{"compound": "AlBNSb", "space_group": "R3m", "system": "germanium substituting for aluminum, 1 of 7 replaced", "method": "PBEsol", "a-axis length [Å]": 3.442, "unit cell dimension c [Å]": 17.29, "mean distance between the dopant and its 3 nearest neighbours [Å]": 2.406, "relative change in volume per atom [%]": 2.619}
{"compound": "hafnium silicon telluride", "space_group": "P4/nmm", "system": "zirconium substituting for hafnium, doped with 12.5% zirconium", "method": "r²SCAN+D3(BJ)", "a-axis length [Å]": 3.642, "unit cell dimension c [Å]": 9.890, "mean distance between the dopant and its 8 nearest neighbours [Å]": 2.855, "relative change in volume per atom [%]": -0.080}
{"compound": "SnGeO₄", "space_group": "P2/c", "method": "r2SCAN", "a-axis length [Å]": 4.554, "lattice parameter b [Å]": 5.515, "unit cell dimension c [Å]": 4.991}
{"compound": "NbMoTe₄", "space_group": "P6̄m2", "method": "rVV10", "a-axis length [Å]": 3.691, "unit cell dimension c [Å]": 13.80}
{"compound": "SnSiO₄", "space_group": "Pmn2₁", "method": "PBE", "a-axis length [Å]": 2.987, "lattice parameter b [Å]": 9.188, "unit cell dimension c [Å]": 4.475, "theoretical density [g/cm^3]": 5.700, "⟨d_NN⟩ [Å]": 1.875, "mean interatomic distance between silicon and its 6 nearest neighbouring atoms [Å]": 1.855}
{"compound": "In₂Ga₂P₃As", "space_group": "Pmm2", "method": "PBEsol", "a-axis length [Å]": 4.034, "lattice parameter b [Å]": 8.043, "unit cell dimension c [Å]": 5.731}
{"compound": "Cu₂HgSiSe₄", "space_group": "I4̄", "system": "aluminum substituting for silicon, 1 of 4 replaced", "method": "PBE", "a-axis length [Å]": 5.722, "unit cell dimension c [Å]": 11.54, "mean distance between the dopant and its 4 nearest neighbours [Å]": 2.430, "relative change in volume per atom [%]": 0.311}
{"compound": "lithium iron arsenide", "space_group": "P4/nmm", "system": "germanium substituting for arsenic, 1 of 8 replaced", "method": "PBEsol", "a-axis length [Å]": 3.717, "unit cell dimension c [Å]": 6.126, "mean distance between the dopant and its 4 nearest neighbours [Å]": 2.346}
{"compound": "Zr₃Ge₃N₈", "space_group": "C2", "method": "PBE", "a-axis length [Å]": 9.752, "lattice parameter b [Å]": 7.583, "unit cell dimension c [Å]": 6.843}
{"compound": "indium monoarsenide", "method": "PBE", "a-axis length [Å]": 6.173, "observed": "a = 6.058 Å (cubic)"}
{"compound": "HfZrTi₂N₄", "space_group": "I4/mmm", "method": "PBEsol", "a-axis length [Å]": 4.391, "unit cell dimension c [Å]": 8.779}
{"compound": "Li2BiNbO6", "space_group": "R3", "method": "PBEsol", "a-axis length [Å]": 5.220, "unit cell dimension c [Å]": 14.01, "theoretical density [g/cm^3]": 6.207, "⟨d_NN⟩ [Å]": 1.969, "mean interatomic distance between bismuth and its 6 nearest neighbouring atoms [Å]": 2.111}